A neutral niobium vacancy in WC-type NbN [P-6m2] (36-atom host supercell) was studied in r2SCAN+rVV10 (remark: doubtful), where its DOS within ~0.4 eV of E_F equals 0.172 states/eV per atom.

MoGeSi [Pnma] was studied in PBE, where its DOS within ~0.4 eV of E_F equals 0.117 states/eV per atom.

Nb2CO [R-3m] was studied in PBEsol, where its DOS within ~0.4 eV of E_F equals 0.348 states/eV per atom.

Within r²SCAN, CoNi3Si8 [Pmmm] (remark: doubtful) is found to have a DOS within ~0.4 eV of E_F of 0.159 states/eV per atom.

Sr3La4 [Cm] was studied in WC, where its DOS within ~0.4 eV of E_F equals 1.472 states/eV per atom.

Tc [Fm-3m] was studied in WC, where its DOS within ~0.4 eV of E_F equals 1.078 states/eV per atom, its directionally averaged bare plasma frequency equals 10.34 eV and its mean ρ_0 × λ over crystal directions equals 3.516 10⁻¹⁶ Ω m².

A phosphorus atom occupying a tellurium lattice site in a sheet of TiPtSe3Te (on 1 of 6 sublattice sites) was studied in PBEsol, where its DOS within ~0.4 eV of E_F equals 0.242 states/eV per atom.

Within PBE, a neutral Cu vacancy in WMoCuAl5 [P4/mmm] (32-atom cell) is found to have a DOS within ~0.4 eV of E_F of 0.201 states/eV per atom.